indium gallium zinc oxide (R3m, no. 160), $\mathrm{P_{O}}$ defect, site 3a, first coordination shell 3 × Ga, average site–Ga distance 1.91 Å
functional: r2SCAN with HSE06 band edges
remark: an unsure finite-size correction; the host's gap may be too narrow; the carriers probably lie mostly on the host's atoms; this method missed its lab check
transition level ε(+5/+7) measured from the VBM: 0.91 eV
transition level ε(+5/+7) measured down from the CBM: 2.12 eV

perovskite SrZrO$_3$ (1 V_Sr + 2 H_i, 8-f.u. supercell), most stable of the arrangements considered, mechanically free, symmetry Pm
functional: DFT (PBEsol)
remark: not checked against measurements
lowest Γ-point optical phonon frequency (41-atom cell, no LO-TO splitting): 59 cm⁻¹
max. optical phonon freq. at Γ (41-atom cell, no NAC): 3587 cm⁻¹

cadmium telluride, $\mathrm{Te_{i}}$ defect, overall spin moment 1 μB when the defect charge is +1, 0 μB when it is 0
functional: DD-r2SCAN
transition level ε(0/+1) measured from the VBM: 0.42 eV
transition level ε(0/+1) measured down from the CBM: 1.38 eV

ZnTe (F-43m), Pb on Zn's site
functional: G0W0 from r2SCAN + r2SCAN+rVV10 relaxation energies
remark: spin-orbit coupling matters here, and is left out; not converged with the cell's size; not checked against measurements
transition level ε(0/+1) measured from the VBM: 0.77 eV

short-circuited Al(111)/wurtzite AlN(0001)/Al(111) capacitor, 8 cation planes thick, fcc Al strained to fit the film, abrupt single-domain model, polarized from bottom to top, with one N vacancy in the layer of cation plane 3 from the bottom, one per 58 Å², neutral cell, planes counted from the interface that the polarization points away from
functional: r2SCAN+rVV10
remark: not checked against measurements; an electrode reconstructed
average Bader charge of the cations in cation plane 1: 2.40 e
average Bader charge of the cations in cation plane 2: 2.40 e
average Bader charge of the cations in cation plane 3: 2.17 e
average Bader charge of the cations in cation plane 4: 2.40 e
average Bader charge of the cations in cation plane 5: 2.40 e
average Bader charge of the cations in cation plane 6: 2.40 e

diffusion of the interstitial C along the coincidence interface of Al3Sc(111) with N-terminated WC-type TaN(0001), matched at 1:4 surface cells, rotated by 0°, TaN strained by -1.6% and -1.6%
functional: RPBE
remark: the same calculation in r2SCAN missed its lab check; an idealized interface
ΔE$_m$ ([10$\bar{1}$]): 1.16 eV
ΔE$_m$ ([$\bar{1}$2$\bar{1}$]): 1.16 eV
migration barrier along the easiest direction, referenced to bulk: -0.59 eV
migration barrier in the easiest direction minus the bulk's, plus the segregation energy: -0.68 eV

an extra Co atom in amorphous SiO2 of ordinary density, built by bond switching, charge +1, mean over cells
functional: HSE06 on r2SCAN geometries
remark: not checked against measurements; the glass is a bond-switching model
E$_m$ for migration 10 Å away from the lowest-energy site: 0.81 eV

aluminum nitride, $\mathrm{Zn_{Al}}$–$\mathrm{Hf_{Al}}$ pair, charge -1, spin 1/2, about Cs symmetry, nucleus: Al with 4 N at 1.87 to 1.91 Å, 3.26 Å from the atom with the most spin
functional: r2SCAN on HSE06 geometries
remark: the isotropic part lacks core polarization
isotropic component of the aluminum-27 hyperfine interaction: 37.8 MHz
²⁷Al anisotropic hyperfine constant b (A∥ = a + 2b): 1.82 MHz

β-Si$_3$N$_4$(10$\bar{1}$0) slab, initially clean, following replacement of nitrogen by bromine (4.5 N nm⁻², 3 Br for each), lateral cell area of 1.32 nm²
functional: r2SCAN+rVV10
remark: a rebuilt layer, which a real surface needn't reach; from a provisional projection
mean ICOHP per Br-Si bond, added Br with 1 Si neighbors: -6.89 eV
mean Br-Si bond order (ICOBI) for added Br bonded to 1 Si: 0.91

Ni(CH$_2$CHCH$_2$)$_2$* + H* → Ni(CH$_2$CHCH$_2$)* + CH$_3$CHCH$_2$* on Al-terminated NiAl(100)
functional: optB88-vdW//rev-vdW-DF2
remark: this method puts whole depositions too far uphill
ΔE of reaction with adsorbates at infinite separation: -0.80 eV

reaction [Pt(OH)$_4$(H$_2$O)$_2$] + CH$_3$N$_5$ ⇌ [Pt(CH$_3$N$_5$)(OH)$_4$(H$_2$O)] + H$_2$O in aqueous solution, ligand, in any protonation state: 5-aminotetrazolate
functional: ωB97M-V/SMD//B3LYP-D4 with no outer waters
remark: not checked against measurements, and ωB97M-V/SMD's mean absolute error on binding constants is 9.3 log units
log K at 25 °C: 8.1
standard molar Gibbs energy of reaction at 25 °C: -46.3 kJ mol⁻¹

the aqueous cleavage of the Si-O bond of Si(OH)3-OSi(OSiH3)3 (a cluster model of SiO2) by water (helped by H3PO4), 3 further explicit waters, etchant at 1 mol/L, an alternative to the lowest path found, associative path
functional: ωB97M-V/SMD//B3LYP-D4
remark: this method missed its lab check
effective activation Gibbs energy at 25 °C (maximum rise above the lowest preceding minimum, reactants included): 70.2 kJ mol⁻¹

RuF5(ads) on Zn-precovered Ru(0001) with an Zn areal density of 15.7 × 10^14 cm⁻², in-plane cell area 1.02 nm²
functional: rev-vdW-DF2
remark: this method missed its lab check on clean surfaces; an adsorbed state may be short-lived; it may split as it lands
binding energy to the surface (negative if bound): -2.86 eV
change in adsorption energy relative to the clean surface (positive = weaker binding): 1.57 eV

3C-silicon carbide (F$\bar{4}$3m, no. 216), $\mathrm{H_{i}}$–$\mathrm{P_{Si}}$ pair, 3C polytype, charge 0, C3v symmetry, local vibrational mode: the 2nd highest of 4 found about its light atoms
functional: r2SCAN meta-GGA
remark: the defect has a further local mode, which wasn't calculated
harm. freq.: 1387 cm⁻¹
harmonic frequency with the defect's H replaced by D: 1041 cm⁻¹

amorphous In-Ga-O with In:Ga = 2:1, O atom (bonded to 3 In; to 3 In and 1 Ga without the defect; 3.16 Å from the defect) at an O vacancy holding one H (charge -1; as H on metal; the missing O was bonded to 1 In and 2 Ga; nearest metals Ga at 1.7 Å, Ga at 1.9 Å, In at 1.9 Å, In at 3.2 Å and In at 3.3 Å)
functional: r2SCAN meta-GGA
remark: such values missed their lab check; a learned potential made the glass; it may ionize in a larger cell; metals trap two of the electrons, and in HSE06 such forms are almost never as stable as charge +1
electric quadrupole coupling constant C_Q of the O-17 nucleus: 3.79 MHz
electric-field-gradient (EFG) asymmetry η: 0.76

amorphous In-Ga oxide (In:Ga = 1:2), O atom (bonded to 2 In and 2 Ga at 1.93 to 2.25 Å), defect-free, quenched sample 6
functional: r2SCAN meta-GGA
remark: such values missed their lab check; a learned potential made the glass
electric quadrupole coupling constant C_Q of the O-17 nucleus: 3.07 MHz
electric-field-gradient (EFG) asymmetry η: 0.68

a free-standing (0001) film of 6 cation layers cut from wurtzite (P63mc) GaN, 2×2 cell, with 4 × (Cl⁻ added on the positive face and H⁺ added on the negative face) per 35 Å² cell
functional: r2SCAN+rVV10
remark: not checked against measurements; the relaxation didn't fully converge
effective coordination number CN_eff for cation plane 1, starting from the surface with positive polarization charge: 3.8
effective coordination number CN_eff for cation plane 2, starting from the surface with positive polarization charge: 4.0
effective coordination number CN_eff for cation plane 3, starting from the surface with positive polarization charge: 4.0
effective coordination number CN_eff for cation plane 4, starting from the surface with positive polarization charge: 4.0
effective coordination number CN_eff for cation plane 5, starting from the surface with positive polarization charge: 4.0
effective coordination number CN_eff for cation plane 6, starting from the surface with positive polarization charge: 4.0

otherwise H-covered diamond(001)-2×1, reaction C2H4(g) → C2H4* (addition to dangling bonds; one C atom bonds to each site) at the two atoms of one dimer (bare C and bare C), 1.01 nm² slab cell
functional: ωB97M-V//r2SCAN+rVV10 with a CCSD(T) cluster correction
remark: not checked against measurements
adsorption energy before reaction (negative if bound): -0.24 eV
E(product) − E(separated reactants): -3.11 eV

[Zr(C$_6$H$_5$O$_7$)(OH)$_2$(H$_2$O)$_2$]⁻ in aqueous solution, capped octahedral, singlet, ligand bound by 1 alcohol O and 2 carboxyl O, protonated at carboxyl O; ligand, in any protonation state: citrate
functional: ωB97M-V/SMD//B3LYP-D4 with no outer waters
Wiberg bond order, Zr to the alcoholic O of the ligand: 0.62
WBI_min(Zr–O_carboxyl): 0.37
highest WBI among the bonds from Zr to the ligand's carboxyl O atoms: 0.42
minimum Zr–OH Wiberg bond order: 0.77
maximum Zr–OH Wiberg bond index: 0.79
lowest Zr–OH2 Wiberg bond index: 0.29

ruthenium monosilicide (Pm$\bar{3}$m, no. 221), vacancy-mediated Ni diffusion, Ru-site substitutional–vacancy pair, vacancy also on the Ru site
functional: r2SCAN meta-GGA
remark: not checked against measurements; an upper bound; activation energies built on it missed their lab check
3D migration barrier: 3.70 eV
maximum saddle-point energy of the dopant-moving jumps, with the lowest dopant–vacancy pair as zero: 2.20 eV

amorphous In-Ga-O with In:Ga = 1:5, O atom (neighbours Ga at 1.77 Å (which has 4 O), Ga at 1.82 Å (3 O); 2.96 Å from the defect) at an O vacancy (charge 0; the missing O was bonded to 3 Ga; nearest metals Ga at 1.5 Å, Ga at 1.5 Å, Ga at 3.4 Å, Ga at 3.7 Å and Ga at 3.7 Å)
functional: LAK ΔSCF on r2SCAN geometries
remark: not checked against measurements; a learned potential made the glass; includes a lasting rearrangement of the glass
O 1s binding energy relative to the average for oxygen in the defect-free film: -1.39 eV

a-InGaZnO (In:Ga:Zn = 1:1:2), O atom (bonded to 1 In, 1 Ga and 1 Zn; 2.68 Å from the defect) at interstitial H (charge -1; as a hydroxyl; nearest metals Zn at 2.4 Å, Zn at 2.5 Å, Zn at 2.6 Å, Zn at 2.7 Å and In at 2.8 Å)
functional: r2SCAN meta-GGA
remark: such values missed their lab check; a learned potential made the glass; it may ionize in a larger cell; metals trap two of the electrons, and in HSE06 such forms are almost never as stable as charge +1
electric quadrupole coupling constant C_Q of the O-17 nucleus: -5.32 MHz
electric-field-gradient (EFG) asymmetry η: 0.85

Cl loss from WCl$_6$* to give WCl$_5$* and Cl* on the Si-terminated (112) facet of tetragonal-phase WSi$_2$ already carrying 4.8 I adatoms per nm², simulation cell of 1.24 nm² in the surface plane
functional: harmonic transition-state theory on RPBE//rev-vdW-DF2
remark: the saddle has no imaginary mode on a rigid slab; the layer rearranges into a higher form than its reference, and a lower one may exist; may be too fast, as any rise to the separated fragments isn't counted
log10(reaction probability per collision from the gas) at 300 °C, site blocking by the layer ignored: -17.5

a-InGaZnO (In:Ga:Zn = 10:1:1), Ga atom (bonded to 5 O; 1.35 Å from the defect) at an O vacancy (charge +2; the missing O was bonded to 2 In and 1 Ga; nearest metals Ga at 1.3 Å, In at 2.4 Å, In at 2.5 Å, Zn at 2.9 Å and In at 3.3 Å)
functional: r2SCAN meta-GGA
remark: not checked against measurements; a learned potential made the glass; includes a lasting rearrangement of the glass; without the cell's charged background, about 0.2 eV higher per unit of positive charge; with the core hole its sign may differ
initial-state Ga 1s core-level binding energy shift relative to the Ga average in the defect-free film: -0.31 eV
change in the atom's initial-state Ga 1s binding energy on introducing the defect: -0.10 eV

isolated Ni atom adsorbed on 1L-WS$_2$ at +1.5% biaxial strain
functional: transition-state theory on r2SCAN+rVV10
remark: this method missed its lab check on barriers
surface-diffusion hop rate per path, lowest-barrier direction, 25 °C: 0.00088 s⁻¹
surface-diffusion hop rate per path, lowest-barrier direction, 100 °C: 1.3 s⁻¹
surface-diffusion hop rate per path, lowest-barrier direction, 250 °C: 5300 s⁻¹
surface-diffusion hop rate per path, lowest-barrier direction, 400 °C: 540000 s⁻¹

clean Pt(111), Ge atom (in GeH; bonded to H, and to 3 Pt of the surface) of reacted GeH4 (split into GeH (on Pt) and 3 × H (on Pt)), areal coverage of 0.94 per square nanometer
functional: r2SCAN+rVV10
remark: other products may be lower
Ge–H bond length: 1.53 Å
Ge(adsorbate)-Pt(surface) bond distance: 2.37 Å
vertical distance above the highest heavy atom of the adsorbate-free surface: 1.8 Å

amorphous Ga-Zn-O with Ga:Zn = 1:2, O atom (bonded to 1 Ga and 2 Zn at 1.83 to 1.96 Å) (the lower in coupling of 2 such), quenched structure 7, no defects
functional: r2SCAN meta-GGA
remark: such values missed their lab check; a learned potential made the glass; the sign means little, as η is near 1
electric quadrupole coupling constant C_Q of the O-17 nucleus: -3.75 MHz
electric-field-gradient (EFG) asymmetry η: 0.96

amorphous Ga-Zn-O with Ga:Zn = 2:1, Zn atom (bonded to 4 O; 3.45 Å from the defect) at an O vacancy with one H 2.6 Å away (charge -1; as H on metal; the missing O was bonded to 3 Ga; the metals nearest to the vacant site are Ga at 1.4 Å, Ga at 1.6 Å, Ga at 2.2 Å, Ga at 3.4 Å and Zn at 3.4 Å)
functional: LAK on r2SCAN geometries
remark: such values missed their lab check; a learned potential made the glass; metals trap two of the electrons
⁶⁷Zn quadrupolar coupling constant C_Q: -19.2 MHz

pristine ($\bar{1}$11) facet of m-ZrO$_2$, Cl atom (in C2H6ClSi; bonded to Si, and to Zr of the surface) of reacted SiMe2Cl2 (split into C2H6ClSi (on O and Zr) and Cl (on Zr)), areal coverage of 0.75 per square nanometer
functional: PBEsol ΔSCF on r2SCAN+rVV10 geometries
remark: not checked against measurements; other products may be lower
core-level Cl 2p3/2 binding-energy shift (relative to Cl bonded to Si in gaseous SiMe2Cl2): -0.80 eV

MoO$_2$F$_2$* dissociation to MoO$_2$F* + F* on Si/Mo(110) with 10.7 Si atoms/nm², simulation cell of 1.12 nm² in the surface plane
functional: harmonic transition-state theory on optB88-vdW//rev-vdW-DF2
remark: the same calculation in rev-vdW-DF2 missed its lab check on clean surfaces' barriers; no saddle, as the path falls straight to the products; may be too fast, as any rise to the separated fragments isn't counted
base-10 logarithm of the reactive sticking coefficient at 300 °C: 0.0

fluorinated monoclinic ZrO2(-111), with 18.0 F per nm², reaction Zr(hfac)* + 3 F* → Zr vacancy + ZrF3(hfac)(g) at a top Zr atom (originally bonded to 6 F; already out on the surface, 6.4 Å from its lattice site), in a rebuilt form of the surface, 1.33 nm² cell
functional: r2SCAN+rVV10
remark: not checked against measurements; the surface has many rebuilt forms, and lower ones may exist; the surface is metastable, as it has a lower form
E$_{des}$ of the etch product: 3.03 eV

CoCl(ads) on (Al,Co)-terminated CoAl(110) with Cl preadsorbed at 6.6 nm⁻², simulation cell of 0.91 nm² in the surface plane
functional: rev-vdW-DF2
remark: this method missed its lab check on clean surfaces
reaction energy of formation from solid cobalt, gaseous HCl and gaseous H$_2$: 0.34 eV